First-principles data

WGeSi (space group I4mm, tetragonal), In_{Ge} center, 1 in 9 by GGA-PBE (remark: doubtful: it includes the strain energy of another functional's geometry) → substitution energy 1.29 eV
Mo6IrAu (space group Pm-3), Pt substituting for Au, 1 in 4 by GGA-PBEsol (remark: doubtful: it includes the strain energy of another functional's geometry) → substitution energy -1.11 eV
body-centered cubic lithium, Hf_{Li} center, 1 in 54 by GGA-PBE → substitution energy 2.08 eV
ZrSnSe₃Te (space group P3m1, trigonal), In_{Sn} center, 1 in 4 by PBE+D3(BJ) → substitution energy 0.20 eV
ordered Ge₁.₅Si₁.₅N₄ (space group P-6, hexagonal), S_{N} center (next to 2 Ge and 1 Si), 1 in 16 by r2SCAN meta-GGA (remark: doubtful: it includes the strain energy of another functional's geometry) → substitution energy 4.10 eV
ordered Al₀.₂₅In₀.₇₅N (space group P-43m, cubic), Cd_{Al} center, 1 in 4 by SevenNet-l3i5 (machine-learned potential) → substitution energy 4.30 eV
PbGe7 (space group Pmm2), Sb substituting for Ge (site 4 of 5), 1 in 28 by r2SCAN meta-GGA → substitution energy 0.54 eV
magnesium silver antimonide (MgAgSb) (space group I-4m2, tetragonal), Se_{Sb} center, under +1.2% of biaxial strain in the (001) plane, 1 in 8 by r²SCAN+rVV10 (remark: doubtful: it includes the strain energy of another functional's geometry) → substitution energy 0.01 eV